* interstitial hydrogen close to the interface of a-HfO2 on 1L MoS2, 0.5 Å into the amorphous HfO2 from interface 2, bonded to 1 O at charge +1, bonded to 1 S at charge -1, Fermi level at the VBM of monolayer MoS2, against H2 molecules: HISS (remark: one site in one model; not checked against measurements) defect formation energy in charge state +1 -2.98 eV, defect formation energy in charge state -1 3.24 eV
* monoclinic-phase Hf0.5Zr0.5O2 (P21/c) with 3.12% of anion sites occupied by N and 3.12% by F, stress-free, one quasi-random Hf16Zr16O60N2F2 cell: PBEsol (remark: not checked against measurements) shortest axis of the pseudocubic unit cell 5.130 angstrom, intermediate pseudocubic lattice parameter 5.187 angstrom, long-axis lattice parameter of the pseudocubic cell 5.298 angstrom
* hydroxyl-terminated alpha-Al2O3(1-102) with 4.1 terminal and 4.1 bridging OH groups per square nanometer, surface Al atom (bonded to 5 O, and to Cl of the adsorbate; 1.6 Å below the adsorbate-free surface's top heavy atom) beside reacted HCl (split into Cl (on Al) and H (on O)), coverage 0.82 per nm²: r²SCAN ΔSCF on r²SCAN+rVV10 geometries (remark: its lab check passed, but had no case like this; its calibration, in a metal, may not carry over; other products may be lower) Al 2p3/2 BE (vs. E_vac of the adsorbate-free surface, one-point calibration to experiment) 79.41 eV
* zirconium(IV) carbide (ZrC) (Fm-3m), vacancy-mediated migration of Hf, on Zr's site, paired with a vacancy of Zr: PBEsol on r²SCAN geometries (remark: the same calculation in r2SCAN missed its lab check; a lower resting form isn't counted; a lower path may be missing) extrinsic diffusion activation energy (fixed vacancy concentration) 4.96 eV
* solution equilibrium Br^- + [Co(H2O)6]^3+ <=> [CoBr(H2O)5]^2+ + H2O with water as the solvent: r²SCAN-D4/SMD//B3LYP-D4 with no outer waters (remark: the same calculation in ωB97M-V/SMD missed its lab check; the method's mean absolute error on like measurements is 10.1 log units; a species may have a lower form) decadic logarithm of the complexation constant at 25 °C 12.6
* amorphous indium-zinc oxide (1:1 In:Zn), In atom (bonded to 5 O; to 6 O without the defect; 2.31 Å from the defect) at an O vacancy (charge 0; the missing O was bonded to 3 In; nearest metals In at 2.0 Å, In at 2.3 Å, In at 2.6 Å, Zn at 3.2 Å and Zn at 3.3 Å): HSE06 on r²SCAN geometries (remark: such values missed their lab check, which had only other elements; a learned potential made the glass; it may ionize in a larger cell) ¹¹⁵In nuclear quadrupole coupling constant (C_Q) 248 MHz
* monoclinic hafnium(IV) oxide, F_i-Nb_Hf complex, charge -1, spin 1/2, about C1 symmetry, nucleus: O with 2 Hf at 2.04 to 2.05 Å and 1 Nb at 2.09 Å, 2.09 Å from the atom with the most spin: HSE06 principal component of A(¹⁷O) with the smallest absolute value 4.51 MHz, intermediate-magnitude principal value of the ¹⁷O hyperfine tensor 5.64 MHz, ¹⁷O HFC principal value Aii (greatest in magnitude) -6.53 MHz, core spin-polarisation contribution to A_iso(¹⁷O) 1.41 MHz
* freestanding Ga2O3 membrane with (001) faces and 6 cation layers, taken from the β polymorph (C2/m), indexed on a 12.2 × 3.0 × 5.8 Å cell, 2×1 cell, with 2 × (O replaced by NH) on each face per 37 Å² cell: r²SCAN+rVV10 (remark: not checked against measurements; sensitive to the arrangement of H) ionization energy shift with respect to the bare film (referenced to the bulk band edge, average of both faces) -2.61 eV